ordered Mg$_{0.2}$Cd$_{0.8}$Te (I$\bar{4}$m2), Fe on the Mg site (Fe$_{Mg}$), in the growth regime where the defect forms most readily by r2SCAN+rVV10 with HSE06 band edges -> ΔH$_f$ (E$_F$ = E$_{VBM}$ + E$_g$/2) 0.51 eV